ScPtNiGe2 (I-4m2) by OFR2 -> N(E) within ~0.2 eV of EF 0.764 states/eV per atom
InAu3Ag (No. 15) by r2SCAN -> elastic Debye temperature θD 147.2 K
SnTl2Cl6 (No. 225) by WC (remark: doubtful) -> hole effective mass mh* harmonically averaged over directions 1.447 m0
Au4Ag2Cd3 (C2/m), -0.8% biaxial strain in the (010) plane by HSE12s -> volume 19 A^3/atom
RhPd3La4 (No. 2), under biaxial strain of +2% in the (001) plane by rMS-RPBEl -> N(E) within ~0.4 eV of EF 0.693 states/eV per atom
AlTiN2 (No. 59) by PBEsol -> N(E) within ~0.4 eV of EF 0.324 states/eV per atom, configurational energy (P3m1 ordering taken as zero) -150.9 meV atom⁻¹
Ge2Si5C (No. 156) by r2SCAN -> calculated density 3.405 g/cc, average nearest-neighbor distance ⟨dNN⟩ 2.199 angstrom, length of lattice vector a 3.692 angstrom, c-axis length 12.30 angstrom, mean distance between the germanium site and the 4 closest atoms 2.340 angstrom
Bi3Se4 (R-3m) by LDA -> N(E) within ~0.2 eV of EF 0.411 states/eV per atom
HfZrSiP (P-6m2) by WC (remark: doubtful: it includes the strain energy of another functional's geometry) -> formation energy per atom -1.0 eV/atom
ZnPd3Y2Si4 (No. 115), under biaxial strain of +2% in the (001) plane by HSE06 -> volume 17 A^3/atom
Ag4Mo (No. 139), lattice parameters set to MoPt4 values by HSE06 -> calculated Eg 0.0 eV
Sn4Ni8CaSr (No. 97), under biaxial strain of +1.6% in the (110) plane by TPSS -> N(E) within ~0.4 eV of EF 0.735 states/eV per atom
GaAu3Te4 (No. 121) by r2SCAN -> volume 30 A^3/atom
SnGe2SiO8 (No. 65), -1.6% uniaxial strain parallel to [010] by PBEsol -> volume 10 A^3/atom
TiN (P-6m2), on the lattice of MoN by r2SCAN+SOC -> N(E) within ~0.2 eV of EF 0.260 states/eV per atom, maximum local spin moment 0.709 μ_B, maximum on-site orbital magnetic moment (absolute value) 0.009 μ_B
Al2YLaO6 (No. 44) by PBE0@PBE -> calculated Eg 6.8 eV